V₄WC₄P (R-3m) / DFT (r2SCAN) / volume 10.2 Å³/atom